Calculated properties

- CoAl on SiGe(001): DFT-r2SCAN interfacial energy σ 1.39 J m-2